Simulation summary

When rhombohedral Zn3Cd2MgO6 (R3, #146) is calculated with PW91 (remark: doubtful: it includes the strain energy of another functional's geometry), the E_mix (ref. MgZnO2 and CdZnO2, both P3m1) is -3.315 meV per atom.